crystal  space group  system  theory  remark  result
FePt2Li  P4/mmm  -  DFT-PBEsol  not the ground state  lowest optical phonon frequency at Γ (imaginary shown as negative) 100.9 cm⁻¹
AlInPt3Zn3  Amm2, no. 38  -  MACE-MPA-0 (machine-learned potential)  -  lowest optical phonon frequency at Γ (imaginary shown as negative) 42.35 cm⁻¹
As2GaIn  P3m1, no. 156  -0.8% (0001) biaxial strain  DFT-PBEsol  -  lowest optical phonon frequency at Γ (imaginary shown as negative) 34.70 cm⁻¹
CuIn2LiSe4  I-4, no. 82  -3.6% (001) biaxial strain  DFT (LDA)  -  lowest optical phonon frequency at Γ (imaginary shown as negative) 47.90 cm⁻¹
AgLiNbO6Sb  R3, no. 146  -  SevenNet-l3i5+D3(BJ) (machine-learned potential)  -  lowest optical phonon frequency at Γ (imaginary shown as negative) 83.54 cm⁻¹
GaO6Sc3  R-3, no. 148  at 3 GPa  DFT-PBE  -  lowest optical phonon frequency at Γ (imaginary shown as negative) 166.4 cm⁻¹; mean high-frequency relative permittivity 4.514; n_∞ (orientational average) 2.125; double refraction (n_e − n_o) -0.113
Li4CuF5  I4/mmm  -  DFT-PBEsol  -  lowest optical phonon frequency at Γ (imaginary shown as negative) -91.97 cm⁻¹
Al4AsSb3  P-43m, no. 215  -  DFT-PBEsol  -  lowest optical phonon frequency at Γ (imaginary shown as negative) 64.92 cm⁻¹; double refraction (n_e − n_o) 0.000